First-principles data

With r2SCAN+rVV10, we obtain for H2 adsorbed on amorphous HfO2 with 6.7 OH per nm², carrying the product of O-H* + Ru(C6H6)(chd) → O-Ru(C6H6)(chd·H)* (1.19 nm² cell) (remark: one patch of a glass that a learned potential made) an adsorption-induced change in cell dipole moment, positive with the positive end outward of 0.01 e Å, an adsorption-energy ZPE correction of 0.06 eV and a harmonic ΔS of adsorption at 250 °C and 1 bar of -73 J/(mol K).